DFT results

A two-dimensional crystal of hafnium zirconium oxide HfZrO₄ was studied in r2SCAN meta-GGA, where its ionization energy equals 8.23 eV. Within revPBE, a two-dimensional crystal of AsSbBr₃I₃ (remark: doubtful) is found to have an ionization energy of 6.58 eV. Within SCAN, orthorhombic ZnAs(001) (11.5 Å thin film) is found to have an ionization energy of 4.91 eV. Within r2SCAN+D3(BJ), the (11-20) surface of MgGeN2 (space group P3m1) (9.7 Å film) is found to have an ionization energy of 4.96 eV. Within HSE06@PBE, a sheet of BN (space group P-6m2) (3 layers) is found to have an ionization energy of 6.59 eV. Within GGA-PBEsol, a (110)-oriented slab of indium antimonide InSb (approx. thickness 9 Å, As instead of the outermost Sb) is found to have an ionization energy of 4.77 eV. A (100) slab of indium gallium aluminum nitride InGaAl₂N₄ (space group I4̄) (4.6 Å thin film) was studied in GGA-PBEsol, where its ionization energy equals 4.37 eV. A (110)-oriented slab of gallium phosphide GaP (approx. thickness 8 Å, N instead of the outermost P) was studied in vdW-DF-C09, where its ionization energy equals 5.04 eV. Within r2SCAN+D4, a two-dimensional crystal of Ga₂TeSe (space group R3m) (1L) (remark: doubtful) is found to have an ionization energy of 5.31 eV. Within PBEsol+D3(BJ), a two-dimensional crystal of BiSbSe₃ is found to have an ionization energy of 5.68 eV. Within DFT-LDA, a (001)-oriented slab of potassium fluoride KF (approximately 14 Å thick) is found to have an ionization energy of 6.37 eV. Within HSE06@PBE, a two-dimensional crystal of PAsO₄ (space group Pnma) (1L) is found to have an ionization energy of 10.07 eV.